Sc11Ir4Sn9 [Cmmm], 193Ir Mössbauer spectrum; r2SCAN; isomer shift (IS) at the Ir site relative to Ir metal: 1.13 mm/s
La4IrPt [C2/m], 193Ir Mössbauer spectrum; r2SCAN; isomer shift (IS) at the Ir site relative to Ir metal: 3.33 mm/s
monoclinic IrHf2Ge2 [No. 12], Mössbauer hyperfine parameters of 193Ir; r2SCAN; isomer shift (IS) at the Ir site relative to Ir metal: 0.75 mm/s
BaLaIrO6 [P312], 193Ir Mössbauer spectrum; r2SCAN; isomer shift (IS) at the Ir site relative to Ir metal: 1.48 mm/s